Task: estimate the PBEsol result for a neutral Mg monovacancy in periclase (MgO) (periodic cell with 32 atoms) (remark: doubtful: the moment doesn't fit the electron count, so bands are partly filled on this k-mesh).
Answer: total spin magnetic moment of the cell 1.858 μB and max. atomic spin moment m<sub>s</sub> 0.156 μB

Q: What does PBE give for B incorporated on the C sublattice in zinc blende TiC (space group F-43m) (site fraction 1/16) (remark: doubtful)?
A: The total spin magnetic moment of the cell is 0.332 μB and the max. atomic spin moment m<sub>s</sub> is 0.065 μB.

Q: What does PBE+D3(BJ) give for a neutral In monovacancy (next to 1 Ga and 3 Se) in In<sub>2</sub>Ga<sub>2</sub>S<sub>3</sub>Se (space group P3m1) (periodic cell with 32 atoms) (remark: doubtful: the moment doesn't fit the electron count, so bands are partly filled on this k-mesh)?
A: The total spin magnetic moment of the cell is 0.686 μB and the max. atomic spin moment m<sub>s</sub> is 0.141 μB.

Task: estimate the r2SCAN+D3(BJ) result for P incorporated on the S sublattice in demicheleite-(Cl) (BiSCl) (space group Pnma) (12.5% P substitution).
Answer: total spin magnetic moment of the cell 0.999 μB and max. atomic spin moment m<sub>s</sub> 0.328 μB

Q: What does PBEsol give for Hg incorporated on the In sublattice in ordered In<sub>0.5</sub>Ga<sub>0.5</sub>N (space group P3m1) (site fraction 1/9) (remark: doubtful: the moment doesn't fit the electron count, so bands are partly filled on this k-mesh)?
A: The total spin magnetic moment of the cell is 0.785 μB and the max. atomic spin moment m<sub>s</sub> is 0.116 μB.

Q: What does AM05 give for Hg incorporated on the In sublattice in LaCu<sub>2</sub>InO<sub>4</sub> (space group P-1) (site fraction 1/4)?
A: The total spin magnetic moment of the cell is 0.967 μB and the max. atomic spin moment m<sub>s</sub> is 0.127 μB.

Q: What does PBEsol give for Al incorporated on the Si sublattice in LaLuSi<sub>2</sub>O<sub>7</sub> (space group C2) (25% Al substitution)?
A: The total spin magnetic moment of the cell is 0.924 μB and the max. atomic spin moment m<sub>s</sub> is 0.196 μB.

Task: estimate the r2SCAN result for a neutral P monovacancy (site 1 of 3) in InAlPAs (space group Pm) (periodic cell with 24 atoms).
Answer: total spin magnetic moment of the cell 0.924 μB and max. atomic spin moment m<sub>s</sub> 0.071 μB

Task: estimate the PBEsol result for a neutral Ga monovacancy (next to 1 As and 3 P) in CuPt-ordered GaP<sub>0.5</sub>As<sub>0.5</sub> (periodic cell with 28 atoms) (remark: doubtful).
Answer: total spin magnetic moment of the cell 0.000 μB and max. atomic spin moment m<sub>s</sub> 0.000 μB

Q: What does LDA give for Se incorporated on the I sublattice (next to 2 Cd) in CdMgBr<sub>2</sub>I<sub>2</sub> (space group Pmm2) (site fraction 1/8) (remark: doubtful: the moment doesn't fit the electron count, so bands are partly filled on this k-mesh)?
A: The total spin magnetic moment of the cell is 0.716 μB and the max. atomic spin moment m<sub>s</sub> is 0.591 μB.

Q: What does r2SCAN give for Sn incorporated on the Ga sublattice (site 3 of 3) in ordered Ga<sub>1.5</sub>Al<sub>0.5</sub>O<sub>3</sub> (space group Cm) (site fraction 1/9) (remark: doubtful)?
A: The total spin magnetic moment of the cell is 0.466 μB and the max. atomic spin moment m<sub>s</sub> is 0.058 μB.

Task: estimate the r2SCAN result for Cd substituting for Al (site 5 of 6) in Al6P2AsSb3 (space group Pmm2) (1 in 24) (remark: doubtful).
Answer: total spin magnetic moment of the cell 0.295 μB and max. atomic spin moment m<sub>s</sub> 0.026 μB